According to PET-OMat-S (machine-learned potential), TiMoRu3Ir3 [No. 99] (remark: without LO-TO splitting) has a highest optical phonon frequency at Γ of 231 1/cm.
According to GGA-PBEsol, CdZnGeSe4 [No. 82] (ε = +2.4% along [100], all other strain components zero) (remark: without LO-TO splitting) has a highest optical phonon frequency at Γ of 271 1/cm.